Computed values

We ran MACE-MPA-0 (machine-learned potential) on the (10-11) surface of Pt$_{3}$Ti$_{2}$Zn$_{2}$ (space group No. 166) (11.2 Å film) and found that its surface energy is 1.58 J/m².
We ran DFT (PBEsol) on the (100) surface of SnTiZr (space group No. 139) (4.0 Å film) and found that its surface energy is 1.91 J/m².
When Co$_{2}$NiW (space group No. 139) is calculated with EAM (force field) (remark: doubtful: it relaxed to a cell whose proportions differ from the given one's by over 8%), the volume is 12.1 Å³ per atom.
When InSb$_{3}$Se$_{6}$ (space group No. 11) is calculated with DFT (PBEsol), the mean electron mass is 0.21 electron masses.
When the (101) surface of Y8InSe4 (space group I4/m) (11.3 Å film) is calculated with hybrid DFT (HSE06), the calculated band gap is 0.00 eV.
We ran DFT (r2SCAN) on neutral v$_{\mathrm{Rh}}$ in CaLaRh$_{2}$ (space group No. 123) (32-atom cell) and found that its mean outward shift of the defect site's first shell of neighbours is -0.002 Å and its largest shift of a host atom is 0.072 Å.
When S$_{2}$Sc$_{2}$Se (space group No. 71) is calculated with DFT (PBEsol), the hole mass (harmonic mean over directions) is 0.309 m_e, the shear modulus (Hill average) is 36.38 GPa, the Young's modulus (Hill average) is 90.44 GPa, the Poisson's ratio (Hill average) is 0.243 and the longitudinal speed of sound in a polycrystal is 5.517 km/s.
When As$_{2}$Ni$_{4}$P$_{2}$PdRh$_{3}$ (space group No. 107) is calculated with DFT (r2SCAN), the energy of formation is -0.53 eV per atom.